Computed values

Task: estimate the r2SCAN+rVV10 result for a surface Zr atom (bonded to 6 O, and to Cl of the adsorbate; 1.7 Å below the adsorbate-free surface's top heavy atom) beside reacted HfCp2Cl2 (split into C10H10ClHf (on O) and Cl (on Zr)) on hydroxylated monoclinic ZrO2 (-111) facet with 4.5 μ-OH groups per nm² (coverage 0.75 per nm²) (remark: other products may be lower).
Answer: shortest bond length Zr-O 2.08 Å, longest bond length Zr-O 2.31 Å and bond length Zr-Cl (to the adsorbate) 2.56 Å